Simulation summary

Within r²SCAN, a V_S^{0} center in ordered PbS0.4Se0.6 (space group C2/m, No. 12) (30-atom supercell, elemental reference states) (remark: doubtful) is found to have an energy of formation of 2.30 eV.